Simulation summary

According to GAM, a (0 1 0)-oriented HgSn<sub>3</sub>SbP surface (P2<sub>1</sub>/m) (6.0 Å thick layer) has a workfunction of 4.10 eV. At the HSE06 level, a (1 1 1)-oriented Ti<sub>6</sub>CSb<sub>2</sub> surface (Fm-3m) (19.1 Å thick layer) shows a workfunction of 4.08 eV. At the r2SCAN+rVV10 level, a (1 0 1)-oriented Pt<sub>2</sub>Ni<sub>3</sub>Al<sub>5</sub> surface (P4/mmm) (5.8 Å thick layer) shows a workfunction of 4.25 eV. At the HISS level, the (101) surface of MgHf4In5 (P4/mmm) (12.2 Å film) shows a workfunction of 3.72 eV. According to SG4, a (1 1 1)-oriented La<sub>6</sub>NiSn<sub>2</sub> surface (Fm-3m) (11.7 Å thick layer) has a workfunction of 2.67 eV. According to GGA-PBEsol, a (0 1 0)-oriented VGaO<sub>3</sub> surface (Cmcm) (12.1 Å thick layer) (remark: not the ground state) has a workfunction of 3.41 eV. At the optB88-vdW level, a (001) thin film of ScZrBi (ca. 8 Å thick, in the ordered crystal's own setting) shows a workfunction of 3.26 eV. At the optPBE-vdW level, a (110) thin film of WIr<sub>2</sub>Al (slab thickness of about 10 Å) shows a workfunction of 4.94 eV. According to GGA-PBEsol, a (10-10)-oriented MgCuAs surface (P6<sub>3</sub>mc) (10.6 Å thick layer) has a workfunction of 4.53 eV. According to r²SCAN, the (11-20) surface of MgNi4P2 (R-3m) (9.4 Å film) has a workfunction of 4.70 eV. At the WC level, a (0 0 1)-oriented V<sub>8</sub>Mo<sub>4</sub>Cr surface (C2/m) (9.1 Å thick layer) shows a workfunction of 3.54 eV. According to HISS, a (101) thin film of Pd<sub>2</sub>AgCu<sub>3</sub> (~8 Å thick ({310} of the parent cubic lattice), outermost Cu replaced by Li) has a workfunction of 3.57 eV. According to HSE06, a (1 1 1)-oriented EuPd<sub>3</sub> surface (Pm-3m) (4.7 Å thick layer) has a workfunction of 3.56 eV. At the GGA-PBEsol level, the (100) surface of W2B3 (Imm2) (4.5 Å film) shows a workfunction of 5.01 eV. At the GGA-PBEsol level, a (1 1 0)-oriented Sc<sub>2</sub>CoGa surface (Fm-3m) (9.0 Å thick layer) (remark: not the ground state) shows a workfunction of 3.57 eV. According to LDA, a (0 1 0)-oriented MgRhSi<sub>2</sub> surface (Cmcm) (13.4 Å thick layer) has a workfunction of 3.93 eV. According to GGA-PBEsol, a (10-10)-oriented Hf<sub>3</sub>IrAu<sub>2</sub>Al<sub>3</sub> surface (P-62m) (5.8 Å thick layer) has a workfunction of 3.70 eV. According to GGA-PBEsol, the (100) surface of ZrNbN (P4/nmm) (4.9 Å film) has a workfunction of 3.30 eV. At the HISS level, a (10-10)-oriented Zr<sub>3</sub>RhGa<sub>5</sub> surface (P-62m) (22.9 Å thick layer) shows a workfunction of 3.64 eV. According to HSE06, a (11-20)-oriented ZrNb<sub>3</sub>CN<sub>3</sub> surface (P3m1) (7.6 Å thick layer) has a workfunction of 3.92 eV. At the r²SCAN level, a (001) film of Pd8Al (about 8 Å thick) shows a workfunction of 4.96 eV. According to r2SCAN+SOC, a (11-20)-oriented Hf<sub>2</sub>WTiC<sub>4</sub> surface (R3m) (7.9 Å thick layer) has a workfunction of 3.75 eV. According to r2SCAN+SOC, the (010) surface of TaPd2 (Immm) (3.8 Å film) has a workfunction of 5.07 eV. According to HSE06, a (1 0 0)-oriented Ru<sub>2</sub>Si surface (C2/m) (19.4 Å thick layer) has a workfunction of 4.09 eV.